r2SCAN with HSE06 band edges run on monoclinic SrAl₄O₇ (C2/c, no. 15), Al-site Mg, Wyckoff site 8f, x = 0.12, y = 0.44, z = 0.77 finished: emission width at 300 K (electron capture at charge 0) = 0.79 eV
r2SCAN with HSE06 band edges run on antifluorite Na₂S, S self-interstitial (remark: further charges may be stable) finished: emission width at 300 K (hole capture at charge -2) = 0.44 eV